Computed values

When a gain peak (mostly the bend of OH bonded to Hf and Si) in the infrared difference spectrum (after less before, reacting groups only, field normal to the surface, 20 cm-1 line width) of the step O-HfCl3* + H2Se → O-HfCl2(SeH)* + HCl (earlier: HfCl4 binds at O-H and loses Cl as HCl) on SiO2(101) (α-cristobalite, 4.9 single silanols/nm²) (A_cell = 1.6 nm²) is calculated with r2SCAN+rVV10 (remark: such values missed their lab check in r2SCAN+rVV10; the product may have lower forms), the harmonic wavenumber is 1116 cm-1.